{"compound": "tetragonal W2CuAl5", "space_group": "#123", "system": "uniaxial strain ∥ [100]: +1.6%, transverse dimensions constant", "method": "GGA-PBE", "near-Fermi-level density of states (DOS, window half-width ≈ 0.2 eV) [states/eV per atom]": 0.122, "elastic strain energy [meV atom⁻¹]": 3.060, "applied uniaxial stress (σ > 0 for tension) [GPa]": 3.954}
{"compound": "monoclinic WMoS2Se2", "space_group": "#8", "system": "+1.6% uniaxial strain parallel to [010]", "method": "PBE+D3(BJ)", "elastic strain energy [meV atom⁻¹]": 2.772, "applied uniaxial stress (σ > 0 for tension) [GPa]": 3.028}
{"compound": "trigonal MgZnO2", "space_group": "#156", "system": "biaxially strained by +1% in the (0001) plane", "method": "DFT-LDA", "elastic strain energy [meV atom⁻¹]": 1.330, "average in-plane stress (tensile positive) [GPa]": 1.933}
{"compound": "CdI2-type PtSe2", "system": "+0.75% shear, axes [1-100] and [0001]", "method": "rev-vdW-DF2", "near-Fermi-level density of states (DOS, window half-width ≈ 0.2 eV) [states/eV per atom]": 0.203, "elastic strain energy [meV atom⁻¹]": 0.102, "τ [GPa]": 0.201}